Simulation summary

* Si diffusion in bulk Al: RPBE (remark: the same calculation in r2SCAN missed its lab check) Em of the Si–vacancy complex on Al sites 0.52 eV